Computed values

formula	symmetry	system	theory	remark	result
tetragonal perovskite BaTiO₃	-	(100) in-plane biaxial strain of -0.75%	PET-MAD-S 1.6 (machine-learned potential)	-	strain energy per atom 1.020 meV per atom; mean biaxial stress (tension positive) -1.736 GPa
2H-GaSb	-	(0001) in-plane biaxial strain of +2.4%	PBEsol	-	strain energy per atom 10.60 meV per atom; mean biaxial stress (tension positive) 2.442 GPa
ordered W₀.₇₅Mo₀.₂₅Se₂	#25	+3.6% uniaxial deformation along [010]	GFN1-xTB (tight binding)	-	strain energy per atom 4.671 meV per atom; applied uniaxial stress (σ > 0 for tension) 1.938 GPa
SiO₂	#15	(001) in-plane biaxial strain of -2.25%	PBEsol	-	strain energy per atom 3.554 meV per atom; mean biaxial stress (tension positive) -1.996 GPa
ordered Zr₀.₅Ti₀.₅O₂	#18	(010) in-plane biaxial strain of -1%	PBE	-	strain energy per atom 2.489 meV per atom; mean biaxial stress (tension positive) -3.212 GPa
galena (PbS)	-	(001) in-plane biaxial strain of -0.5%	PBE	-	strain energy per atom 0.610 meV per atom; mean biaxial stress (tension positive) -0.708 GPa
SrRuO3	I4/mcm	+3% uniaxial strain along [001], other dimensions held	PET-OMat-S (machine-learned potential)	-	strain energy per atom 8.458 meV per atom; applied uniaxial stress (σ > 0 for tension) 6.967 GPa
trigonal Se	-	(101̄0) in-plane biaxial strain of -1.6%	vdW-DF-cx	-	strain energy per atom 2.727 meV per atom; mean biaxial stress (tension positive) -1.078 GPa
HfSnS₂Se₂	#156	-2.25% uniaxial deformation along [112̄0]	rVV10	-	strain energy per atom 4.343 meV per atom; applied uniaxial stress (σ > 0 for tension) -2.515 GPa
MoSSe	P3m1	-0.5% biaxial strain in the (0001) plane	GFN1-xTB (tight binding)	doubtful: it relaxed to a cell whose proportions differ from the given one's by over 8%	strain energy per atom 0.481 meV per atom; mean biaxial stress (tension positive) -0.842 GPa
ZnSiN₂	#160	(0001) in-plane biaxial strain of +1.5%	MACE-MPA-0 (machine-learned potential)	-	strain energy per atom 5.450 meV per atom; mean biaxial stress (tension positive) 5.243 GPa
SnPt₂Se₆	-	two-dimensional crystal, ε_biax = +1% in plane	PBE	-	strain energy per atom 2.214 meV per atom; average in-plane stress σ2D (+ tensile, − compressive) 0.833 N/m
ordered Hf₀.₂₅Ti₀.₇₅O₂	#65	(001) in-plane biaxial strain of +1%	PBEsol	-	strain energy per atom 2.233 meV per atom; mean biaxial stress (tension positive) 3.585 GPa
ordered Sn₀.₅Ge₀.₅	#186	(112̄0) in-plane biaxial strain of +2.4%	PET-OMAD-S (machine-learned potential)	-	strain energy per atom 9.331 meV per atom; mean biaxial stress (tension positive) 2.163 GPa
B1 PbSe	-	ε_biax = +2% in the (001) plane, all other strains zero	revTPSS	-	strain energy per atom 9.661 meV per atom; mean biaxial stress (tension positive) 2.526 GPa
MoSTe	-	two-dimensional crystal, ε_biax = +3% in plane	PBE	-	strain energy per atom 21.80 meV per atom; average in-plane stress σ2D (+ tensile, − compressive) 3.416 N/m